Calculated properties

* Ca2BaS3 [P-3m1]: r2SCAN+rVV10 energy spacing of the two uppermost valence bands 0.03 eV
* NaSH·H2O [C2/m]: r2SCAN+rVV10 energy spacing of the two uppermost valence bands 0.00 eV
* Ga2MgS4 [P-42m]: r2SCAN energy spacing of the two uppermost valence bands 0.00 eV
* CaTe [P63/mmc]: r2SCAN+rVV10 energy spacing of the two uppermost valence bands 0.00 eV